Simulation summary

gaseous Sc(N(CH3)2)3 (partial pressure 10 Pa in 100 Pa of N₂) was studied in unimolecular rate theory on ωB97M(2)//PBE0-D3(BJ) (remark: the same calculation in ωB97M-V missed its lab check on main-group rates; the vapour is mostly oligomers, which may decompose faster; faster routes may be missing), where its log10 of an upper bound on the total one-step unimolecular decomposition rate by way of monomers in s⁻¹ (100 °C) equals -19.7, its log10 of an upper bound on the total one-step unimolecular decomposition rate by way of monomers in s⁻¹ (200 °C) equals -10.0, its log10 of an upper bound on the total one-step unimolecular decomposition rate by way of monomers in s⁻¹ (300 °C) equals -3.7, its log10 of an upper bound on the total one-step unimolecular decomposition rate by way of monomers in s⁻¹ (400 °C) equals 0.7 and its temperature at which an upper bound on the total one-step unimolecular decomposition rate by way of monomers reaches 0.01 s⁻¹ equals 335 °C.
Within unimolecular rate theory on PBE0-D3(BJ), gaseous CuI (partial pressure 10 Pa in 100 Pa of N₂) (remark: the same calculation in ωB97M-V missed its lab check on main-group rates; the vapour is mostly oligomers, which may decompose faster; faster routes may be missing) is found to have a log10 of an upper bound on the total one-step unimolecular decomposition rate by way of monomers in s⁻¹ (100 °C) of -46.2, a log10 of an upper bound on the total one-step unimolecular decomposition rate by way of monomers in s⁻¹ (200 °C) of -33.4, a log10 of an upper bound on the total one-step unimolecular decomposition rate by way of monomers in s⁻¹ (300 °C) of -25.0 and a log10 of an upper bound on the total one-step unimolecular decomposition rate by way of monomers in s⁻¹ (400 °C) of -19.1.
gaseous RhCl3 (10 Pa in 100 Pa of N2) was studied in unimolecular rate theory on CCSD(T)//PBE0-D3(BJ) (remark: the same calculation in ωB97M-V missed its lab check on main-group rates; the vapour is mostly oligomers, which may decompose faster; faster routes may be missing; the fastest channel needs a change of spin, so may be far slower; a ground state's spin is unsure; the program warned about an electronic state), where its log10 of an upper bound on the total one-step unimolecular decomposition rate by way of monomers in s⁻¹ (100 °C) equals -27.5, its log10 of an upper bound on the total one-step unimolecular decomposition rate by way of monomers in s⁻¹ (200 °C) equals -17.9, its log10 of an upper bound on the total one-step unimolecular decomposition rate by way of monomers in s⁻¹ (300 °C) equals -11.6, its log10 of an upper bound on the total one-step unimolecular decomposition rate by way of monomers in s⁻¹ (400 °C) equals -7.3 and its temperature at which an upper bound on the total one-step unimolecular decomposition rate by way of monomers reaches 0.01 s⁻¹ equals 640 °C.
Within unimolecular rate theory on ωB97M-V//PBE0-D3(BJ), gaseous ScBr3 (partial pressure 10 Pa in 100 Pa of N₂) (remark: this method missed its lab check on main-group rates; the vapour is mostly oligomers, which may decompose faster; faster routes may be missing; unsure, as CCSD(T) disagrees) is found to have a log10 of an upper bound on the total one-step unimolecular decomposition rate by way of monomers in s⁻¹ (100 °C) of -49.1, a log10 of an upper bound on the total one-step unimolecular decomposition rate by way of monomers in s⁻¹ (200 °C) of -34.6, a log10 of an upper bound on the total one-step unimolecular decomposition rate by way of monomers in s⁻¹ (300 °C) of -25.2 and a log10 of an upper bound on the total one-step unimolecular decomposition rate by way of monomers in s⁻¹ (400 °C) of -18.7.